At the PBEsol+D3 level, bismuth at the magnesium position in orthorhombic magnesium germanium nitride (1 of 8 replaced) shows a cell spin magnetic moment of 1 μ_B and a maximum local spin moment of 0.440 μ_B.
According to r2SCAN, Zn substituting for Al in Hf2Cr3Al in R-3m (1 in 4) has a length of lattice vector a of 4.913 Å, a unit-cell parameter c of 12.99 Å, an average nearest-neighbor distance at the 12-coordinate dopant site of 2.740 Å and a relative change in volume per atom of -0.459 %.
At the SevenNet-l3i5 (machine-learned potential) level, orthorhombic LaZn4(110) in Cmcm (10.6 Å thick layer) (remark: doubtful) shows a surface energy of 0.66 J/m².
At the PBEsol level, a neutral Pd vacancy in SrPdAuGa2 in Cmme (30-atom cell, from the pure elements) shows a ΔEf of 1.51 eV.
At the LDA level, tetragonal Cs2GeI4(100) in I4/mmm (5.8 Å thick layer) (remark: doubtful: it includes the strain energy of another functional's geometry) shows a surface energy of 0.17 J/m².
At the HSE06 level, neutral lanthanum on the calcium site in trigonal CaLa2Te3 in P-3m1 (24 atoms per supercell) shows a density of states within about 0.4 eV of the Fermi energy of 0.442 states/eV per atom.
At the SCAN+rVV10 level, indium at the aluminum position in orthorhombic K2H2AlOF5 in Cmcm (1 of 4 replaced) shows a calculated largest Eg near the Fermi energy of 5.850 eV and a calculated energy separation between the highest filled and lowest empty states of 5.850 eV.
At the r2SCAN level, palladium at the silver position in chalcopyrite silver gallium sulfide (x_Pd = 25%) (remark: doubtful) shows a calculated largest Eg near the Fermi energy of 0.477 eV. Measurements on undoped AgGaS2 (chalcopyrite, I-42d) find a band gap of 2.63 eV (direct).
According to r2SCAN, selenium at the phosphorus position (site 2 of 5) in monoclinic InAl4P5 in Cm (x_Se = 6.67%) has a length of lattice vector a of 13.06 Å, a length of lattice vector b of 3.941 Å, a unit-cell parameter c of 9.630 Å, an average nearest-neighbor distance at the 4-coordinate dopant site of 2.542 Å and a relative change in volume per atom of 0.447 %.
According to sX-LDA, monoclinic Sr2GeO4 (strontium orthogermanate) in P21/c has a calculated band-gap energy of 5.23 eV.
According to MS1, rhombohedral RbCeSe2 in R-3m has a magnetic moment per atom of 0.25 μB/atom.
At the HSE06 level, orthorhombic La3Ga3Ge(010) in Imm2 (4.4 Å thick layer) (remark: doubtful: it includes the strain energy of another functional's geometry) shows a surface energy of 1.15 J/m².
At the PET-OMat-S (machine-learned potential) level, a neutral copper vacancy in rhombohedral CaCuF6 in R-3 (32-atom simulation cell, with respect to the elemental phases) shows a ΔEf of 8.67 eV.
According to r2SCAN, cubic NbMo(311) in Fd-3m (7.7 Å thick layer) has a surface energy of 3.09 J/m².
At the HSE06 level, germanium at the tin position in Sr2PbO4-type cadmium stannate (1 of 4 replaced) shows a substitution energy of 0.21 eV.
At the HSE06 level, a neutral Sr-on-La antisite in Sr2La4Sn3O2 in I4/mmm (33-atom cell, from the pure elements) (remark: doubtful: it includes the strain energy of another functional's geometry) shows a ΔEf of 0.72 eV.